When the aqueous conversion of [Ru(NH3)(H2O)5]⁴⁺ (octahedral, triplet) to [Ru(NH3)(H2O)6]⁴⁺ (capped octahedral, singlet) (balanced by liquid water) is calculated with r²SCAN-D4/SMD//B3LYP-D4 with no outer waters (remark: not checked against measurements), the standard Gibbs free energy change at 25 °C is 51.7 kJ/mol.

When the reaction SiMe3(NMe2) → SiMe3* + NMe2* (SiMe3(NMe2) = (dimethylamino)trimethylsilane) on amorphous HfO2 with 6.7 F per nm² (1.19 nm² cell) is calculated with ωB97M-V//r²SCAN+rVV10 (remark: r2SCAN+rVV10 missed its lab check on barriers; a lower path may exist; one patch of a glass that a learned potential made; the slab has a lower form), the reaction barrier from the adsorbed state is 1.53 eV and the saddle-point energy relative to the isolated reactants is -0.14 eV.

When the gas-phase dissociative ionization e⁻ + BF(OH) → B(OH) + F⁺ + 2 e⁻ is calculated with PBE0-D3(BJ)//ωB97X-D3(BJ) (remark: not checked against measurements), the thermochemical threshold Eth(0 K) is 22.68 eV.

When the dissociation of Pt(PF3)3⁺ into Pt(PF3)2⁺ and PF3 in the gas phase is calculated with ωB97M-V//ωB97X-D3(BJ) (remark: not checked against measurements), the reaction energy for dissociation at 0 K is 1.35 eV.

When gaseous MoBr2(CO) (name: dibromo(carbonyl)molybdenum) is calculated with B2GP-PLYP-D3(BJ)//ωB97X-D3(BJ) (remark: not checked against measurements; spin-contaminated), the E(neutral) − E(anion) with both at the neutral equilibrium geometry is 2.15 eV.

We ran r²SCAN+rVV10 on a single Co adatom on Cu(111) with a quarter monolayer of S (remark: the added element's arrangement is assumed) and found that its shortest distance to an S atom at the most stable adsorption site is 2.32 Å, its perpendicular height over the clean surface's highest atom, in the most favorable site is 0.30 Å, its Bader charge at the lowest-energy site is 0.70 e and its unsigned Hirshfeld spin moment of the adatom in its ground-state adsorption site is 2.00 Bohr magnetons.

When the gas-phase dissociation InF2Br → InFBr + F is calculated with ωB97M-V//ωB97X-D3(BJ) (remark: not checked against measurements), the BDE at 0 K is 4.42 eV.

When solid Al(C4H14BN2)2H (C4H14BN2 has SMILES CN(C)[BH2-]N(C)C) (molecular crystal, space group Pnn2, 2 formula units per primitive cell, an ordered model of a disordered crystal) is calculated with rev-vdW-DF2, the crystal density is 1.052 g cm⁻³, the shortest lattice parameter is 6.355 Å, the intermediate lattice parameter is 10.052 Å and the maximum cell length is 11.368 Å.

We ran LAK on r²SCAN geometries on an In atom (bonded to 5 O and 1 H; to 5 O without the defect; 2.25 Å from the defect) at an O vacancy holding one H (charge +1; as H on metal; the missing O was bonded to 4 In; nearest metals In at 1.8 Å, In at 2.6 Å, In at 2.6 Å, In at 3.6 Å and In at 3.6 Å) in In2O3 in the amorphous state (remark: such values missed their lab check, which had only other elements; a learned potential made the glass; includes a lasting rearrangement of the glass) and found that its ¹¹⁵In nuclear quadrupole coupling constant (C_Q) is -328 MHz.

When the gas-phase dissociative ionization e⁻ + AlH2(OMe) → AlH2⁺ + OCH3 + 2 e⁻ is calculated with B2GP-PLYP-D3(BJ)//ωB97X-D3(BJ) (remark: not checked against measurements), the thermochemical threshold Eth(0 K) is 12.02 eV.

When the point defect Fe_Si in β-SiC (charge -1, 5 unpaired electrons, no free-carrier scattering, 1e20 defects/cm³) is calculated with PBEsol (partly with r²SCAN force constants) + T-matrix and Boltzmann transport (remark: the same calculation in r2SCAN missed its lab check on dopants that give free carriers; leaves out scattering by the defect's spin or reorientation), the mean inverse phonon lifetime at 2 THz from the defect mass difference alone is 0.081 ns⁻¹, the mean inverse phonon lifetime at 3 THz from the defect mass difference alone is 0.50 ns⁻¹, the mean inverse phonon lifetime at 4 THz from the defect mass difference alone is 2.1 ns⁻¹, the mean inverse phonon lifetime at 6 THz from the defect mass difference alone is 30 ns⁻¹, the mean inverse phonon lifetime at 8 THz from the defect mass difference alone is 83 ns⁻¹ and the mean inverse phonon lifetime at 12 THz from the defect mass difference alone is 37 ns⁻¹.

We ran ωB97M-V//r²SCAN+rVV10 on bis(N,N'-diisopropylacetamidinato)iron adsorbed on hydroxylated α-Al2O3(0001), with 15.3 bridging OH per nm² (coverage 0.73 per nm², intact) (remark: not checked against measurements) and found that its binding energy to the surface (negative if bound) is -1.38 eV.

We ran r²SCAN+rVV10 on a vacuum-separated Hf0.5Zr0.5O2 (001) slab containing 8 cation planes and constructed from the non-centrosymmetric orthorhombic structure (space group Pca2_1) (polar axis c, Hf and Zr in alternate planes, with 1 × (F⁻ added on the positive face and O replaced by F on the negative face) per 26 Å² cell) (remark: not checked against measurements) and found that its relaxation of the metal-layer spacing d_7,8 compared with the bulk crystal (first layer on the positive side of the polarization) is -1.0 %.

When an O atom (bonded to 2 In, 1 Ga and 1 Zn; 2.59 Å from the defect) at interstitial H (charge +1; as a hydroxyl; nearest metals Zn at 2.4 Å, Zn at 2.4 Å, Zn at 2.5 Å, Zn at 2.7 Å and Zn at 2.8 Å) in amorphous phase of In-Ga-Zn-O with 1:1:4 cation stoichiometry is calculated with HSE06 on r²SCAN geometries (remark: such values missed their lab check; a learned potential made the glass), the nuclear quadrupole coupling constant C_Q of ¹⁷O is -2.46 MHz.

When a Zn atom (bonded to 4 O; 3.52 Å from the defect) at an O vacancy (charge +2; the missing O was bonded to 1 In, 1 Ga and 1 Zn; nearest metals Zn at 1.7 Å, In at 2.3 Å, Ga at 2.3 Å, Ga at 3.3 Å and Zn at 3.5 Å) in amorphous InGaZnO4 of low density (4.75 g/cm³) is calculated with r²SCAN (remark: such values missed their lab check; a learned potential made the glass), the ⁶⁷Zn NMR quadrupolar coupling parameter C_Q is -31.5 MHz and the electric field gradient asymmetry parameter is 0.49.

When the reaction Ti(CH3CH(CH2)CH3)(N(CH3)2)2Cl* → Ti(N(CH3)2)2Cl* + CH3CH(CH2)CH3* on Al-terminated Al3Ti(110) is calculated with harmonic transition-state theory on rev-vdW-DF2 (remark: this method missed its lab check on barriers), the base-10 logarithm of the forward reaction rate constant in s⁻¹ at 200 °C is 7.9, the base-10 logarithm of the forward reaction rate constant in s⁻¹ at 300 °C is 8.9, the base-10 logarithm of the forward reaction rate constant in s⁻¹ at 400 °C is 9.5 and the log10 of the reverse rate constant in s⁻¹ at 300 °C, per site at unit coverages is 2.6.

We ran r²SCAN on B on Si's site in Si2N2O [Cmc21] (in its lowest form at each charge) (remark: the supercell may bias an open shell's anisotropy; not checked against measurements) and found that its formation energy sensitivity to equibiaxial tensile strain in the (001) plane for the defect with charge 0, ∂E_form/∂ε is 146 meV/% and its formation energy change per unit tensile strain under [100] uniaxial stress, defect charge 0 is 51 meV/%.

When the dissociation of adsorbed CH3C(CH)OH into adsorbed CH2C(CH)OH and H on Ru(10-11) is calculated with rev-vdW-DF2, the dTS(C-H), breaking bond is 1.51 Å, the modulus of the imaginary harmonic frequency of the transition structure on a rigid slab is 885 cm-1, the net QTAIM charge on the adsorbate in the transition state is -0.48 e and the ZPVE correction to the forward barrier height is -0.13 eV.

We ran CCSD(T)//PBE0-D3(BJ) on the gas-phase reaction Ir(EtCp)(chd) → Ir(cyclo[C(CH2)CHCHCHCH])(chd) + CH3 (chd: 1,3-cyclohexadiene) (remark: not checked against measurements) and found that its ΔHr(T = 298 K) is 338.2 kJ/mol.

When HF-mediated Si–Ge bond scission in the SiGe model cluster SiH(GeH3)(OH)-GeH3 in water (3 further explicit waters, etchant at 1 mol/L, an alternative to the lowest path found, associative path) is calculated with LC-ωPBE-D3(BJ)/SMD//B3LYP-D4 (remark: this method missed its lab check; a structure keeps a stray imaginary mode; ωB97M-V's barriers for Ge and SiGe are far above those from measured etch rates), the Gibbs free energy barrier at 25 °C (largest rise from the reactants or any preceding minimum) is 94.1 kJ/mol.

We ran DD-r²SCAN on Mg on Al's site next to a vacancy of Al in wurtzite AlN [P63mc] (in its lowest form at each charge) (remark: the pair may not be bound; not checked against measurements) and found that its P_min (q = -2, EF at VBM), lowest principal value of the elastic dipole tensor Pij (P > 0 for expansion) is -3.1 eV, its intermediate principal value of the force dipole tensor (elastic dipole, positive for dilation of the crystal) in the -2 charge state, EF at the valence band top is 21.2 eV and its maximum eigenvalue of the elastic dipole tensor Pij for q = -2 and EF = E_VBM (positive = expansive) is 24.8 eV.

We ran HSE on wurtzite AlN with In on 12.5% of the cation sites and Gd on 12.5% of the cation sites (stress-free, one quasi-random Al36In6Gd6N48 cell, single domain) (remark: not checked against measurements) and found that its elastic tensor component C11 is 309 GPa, its elastic tensor component C12 is 130 GPa, its elastic tensor component C13 is 113 GPa, its elastic tensor component C33 is 295 GPa and its elastic tensor component C44 is 89 GPa.

When an O vacancy near the interface of amorphous Al2O3 on amorphous SiO2 (5.4 Å into the amorphous Al2O3 from interface 2, at a site bonded to 2 Al) is calculated with HISS (remark: one site in one model; a metastable level in HSE06; the same calculation in HSE06 missed its lab check), the (+1/0) charge transition level above the VBM of amorphous Al2O3 is 4.26 eV.

We ran LAK on r²SCAN geometries on a Ga atom (bonded to 6 O at 1.92 to 2.14 Å) in indium gallium oxide (amorphous, 1 In per 2 Ga) (defect-free, quenched sample 1) (remark: such values missed their lab check; a learned potential made the glass) and found that its ⁷¹Ga C_Q is -14.3 MHz.